Simulation summary

TiC in Fm-3m, #225, beryllium at the carbon position | DFT (r2SCAN) | net Bader charge of beryllium -0.39 e | Be site moment, m(Be) 0 μB | trace of the relaxation volume tensor 5.5 Å^3 | shortest Be-Ti interatomic distance 2.31 Å